ordered Ge0.75Si0.25 (R-3)
functional: GGA-PBEsol
density of states N(E) averaged over approximately EF ± 0.4 eV: 0.216 states/eV per atom

ordered LiCl0.5Br0.5 (P-4m2)
functional: r²SCAN
calculated largest eigenvalue gap in the neighborhood of the Fermi level: 5.927 eV
calculated energy gap between occupied and unoccupied states: 5.927 eV

Cu2HfSSe2 (C2/m), (001) surface, 13.3 Å film
functional: HISS
remark: doubtful: it includes the strain energy of another functional's geometry
specific surface energy: 0.31 J m⁻²

AgZn2Ga (P4/mmm), (110) surface, 7.2 Å film
functional: HSE
density of states N(E) averaged over approximately EF ± 0.2 eV: 0.258 states/eV per atom

Hg1 Te3 Zn2(100) surface (I-4m2), 8.8 Å thin film
functional: r²SCAN
specific surface energy: 0.25 J m⁻²

ScTaCo2Bi2 (Pmn21), Ti substituting for Sc, 1 in 4
functional: r²SCAN
a-axis lattice constant: 4.292 Å
b: 8.608 Å
lattice parameter c: 6.088 Å
⟨dNN⟩ (dopant site, 10-fold coordination): 2.871 Å
relative change in volume per atom: -1.019 %

Ba3 Nb2 O9 Sr1 (P-3m1), Re_Nb, x_Re = 25%
functional: DD-RSH-CAM
calculated energy gap between occupied and unoccupied states: 2.093 eV
total spin moment per cell: 2 μ_B

InGaAsSb (P-4m2), neutral Cu interstitial, 32-atom cell, from the pure elements
functional: r²SCAN
formation energy E_f: 1.48 eV